compound  symmetry  system  functional  remark  substitution energy [eV]
orthorhombic Al4PAs2Sb  Pmm2  S on the P site (S_P), site fraction 1/4  PBE  doubtful: it includes the strain energy of another functional's geometry  0.57
monoclinic Ga5As4Bi  Cm  P on the As site (P_As) (site 2 of 2), site fraction 1/12  LDA  doubtful: it includes the strain energy of another functional's geometry  -0.02
InF3  R-3c  Ga substituting for In, 1 in 8  optB88-vdW  -  -0.29
monoclinic Sn2Si4C5Ge  Pm  Bi on the Sn site (Bi_Sn) (4-fold site), site fraction 1/4  PBEsol  -  0.82
rhombohedral NaLuS2  R-3m  K on the Na site (K_Na), site fraction 1/7  r²SCAN  -  0.15
orthorhombic RuSbAs  Pmn21  Pb on the As site (Pb_As), -1% biaxial strain in the (010) plane (indexed on the ordered cell), 1 in 8  PET-OMat-S (machine-learned potential)  -  1.67
orthorhombic TaWN2  Pmm2  C on the N site (C_N) (next to 4 Ta and 2 W), site fraction 1/16  rSCAN  doubtful: it includes the strain energy of another functional's geometry  0.14
tetragonal ordered Ru2As0.5P0.5  P4mm  Ge on the As site (Ge_As), site fraction 1/4  PBEsol  -  -0.02
stannite Cu2ZnSnSe4  -  P on the Se site (P_Se), site fraction 1/16  PBE  doubtful: it includes the strain energy of another functional's geometry  0.76
tiemannite (HgSe)  -  As on the Se site (As_Se), site fraction 1/16  MACE-MPA-0 (machine-learned potential)  -  0.85
hexagonal WVS4  P-6m2  Nb on the W site (Nb_W), site fraction 1/4  r²SCAN  doubtful: it includes the strain energy of another functional's geometry  -0.80
monoclinic KO3Cl  -  Se on the Cl site (Se_Cl), site fraction 1/8  PBE  doubtful: it includes the strain energy of another functional's geometry  -1.35
monoclinic ordered Si0.5Ge0.5  Cm  Pb on the Ge site (Pb_Ge) (site 2 of 7), site fraction 1/21  PBE  -  1.15
monoclinic PdNiGeSi  P21  Cu on the Ni site (Cu_Ni), site fraction 1/8  AM05  doubtful: it includes the strain energy of another functional's geometry  1.07
tetragonal ordered Ge0.9Si0.1  I-4m2  P on the Ge site (P_Ge) (site 2 of 5), site fraction 1/27  PBEsol  -  0.54
cubic Hf3N4  I-43d  C on the N site (C_N), site fraction 1/16  PBE  -  3.18
C1b MnPtSb  -  Pb on the Sb site (Pb_Sb), site fraction 1/8  PET-OMat-S (machine-learned potential)  -  0.87
beta-TaNO  P21/c  P on the O site (P_O), site fraction 1/8  PBE  -  7.47
Ru2Al3  I4/mmm  Ge substituting for Al (next to 9 Al and 5 Ru), 1 in 15  optB88-vdW  doubtful: it includes the strain energy of another functional's geometry  0.68
orthorhombic TiSiO4  Cmmm  Cl on the O site (Cl_O) (next to 1 Si and 2 Ti), site fraction 1/16  PBEsol  doubtful  4.28
rhombohedral InAlO3  R3c  Zn on the Al site (Zn_Al), site fraction 1/8  PET-OMat-S (machine-learned potential)  -  4.83
monoclinic Ti3TaSi8  Cm  Zr on the Ti site (Zr_Ti) (site 1 of 2), site fraction 1/6  r²SCAN  doubtful: it includes the strain energy of another functional's geometry  -0.13
Lu2TaNbO8  P2  N substituting for O (site 1 of 4), 1 in 16  PBE  -  5.20
trigonal CoNi2Si6  P-3m1  Ge on the Si site (Ge_Si) (next to 3 Co, 1 Ni and 6 Si), site fraction 1/24  PBEsol  -  0.74